DFT results

## clean RuAl(110) slab, surface Ru atom (bonded to 6 Al and 4 Ru, and to O and Ru of the adsorbate; 0.1 Å below the adsorbate-free surface's top heavy atom; one of 2 alike) beside reacted RuO4 (split into O2Ru (on Al and Ru) and 2 × O (on Al and Ru)), adsorption density 1.00 nm⁻²
r2SCAN ΔSCF on r2SCAN+rVV10 geometries results
remark: its lab check passed, but had no case like this; its calibration, in a metal, may not carry over; other products may be lower
core-level Ru 3d5/2 binding energy (from the Fermi level, calibrated to one measured line): 279.00 eV

## adsorbate-free Ru(0001), Ru atom (in O3Ru; bonded to 3 O, and to 2 Ru of the surface) of the adsorbed product of the step RuO4 → RuO3* + O*, adsorption density 0.99 nm⁻²
RPBE ΔSCF on r2SCAN+rVV10 geometries results
remark: its lab check passed, but had no case like this; the product may have lower forms; less sure for a transition metal in a compound
core-level Ru 3d5/2 binding energy (from the Fermi level, calibrated to one measured line): 281.47 eV
core-level Ru 3d5/2 binding-energy shift (relative to the substrate's own line): 1.48 eV